Simulation summary

Ru2 Si1, slab cut parallel to the (010) plane, about 8 Å thick by HSE06 hybrid DFT => electron work function 4.82 eV
Heusler ZrNi₂Ga(110), 8.5 Å film by DFT (PBEsol) => electron work function 3.89 eV
RuPd2NiGe2 (P42/nmc), (100) surface, 7.3 Å film by DFT (PBEsol) => electron work function 4.70 eV
In1 La2 Zn1(110) (P4/mmm, No. 123), 5.3 Å film by r2SCAN+SOC (remark: doubtful: the cells may differ in a second way, such as a distortion that only some of them made, so their differences needn't come from the stated change) => electron work function 2.94 eV
In2 Ir1 Sr1(001) (Cmcm, No. 63), 8.0 Å film by r2SCAN+SOC => electron work function 3.79 eV
As3 Ca4 La2 O2(101) (I4/mmm, No. 139), 13.3 Å film by DFT-LDA => electron work function 2.30 eV
L12 Fe₃Ga(311), 4.3 Å film by r2SCAN meta-GGA => electron work function 4.56 eV
Mg2Pd4In3 (P-3m1), (11-20) surface, 6.8 Å film by HSE06 hybrid DFT => electron work function 4.20 eV
Co2ZnGe (P4/mmm), (110) surface, 6.0 Å film by r2SCAN+rVV10 => electron work function 4.85 eV
Fe2Pd3Ni (C2/m), (100) surface, 11.8 Å film by r2SCAN meta-GGA => electron work function 4.25 eV
O1 P1 Rh1 Y1(100) (P4/nmm, No. 129), 5.9 Å film by MS-B86bl => electron work function 3.92 eV
Ru (R-3m), (11-20) surface, 4.0 Å film by HSE06 hybrid DFT => electron work function 4.21 eV [measured: Ru (hcp, P63/mmc): work function = 4.71 eV (298 K)]
Au2 Cu3(0001) (R3̄m, No. 166), 3.6 Å film by PBEsol+SOC (remark: doubtful: the k-mesh, or the interpolation on it, may be too coarse) => electron work function 5.17 eV
La5P4As, (001) film, about 11 Å thick ({110} on the underlying cubic axes), with Sc for the outermost La by mTASK => electron work function 4.00 eV
LaYSeS (R3m), (11-20) surface, 16.1 Å film by mBEEF => electron work function 2.53 eV
Ti2Pd2Ag (P4/mbm), (100) surface, 7.4 Å film by HISS => electron work function 4.15 eV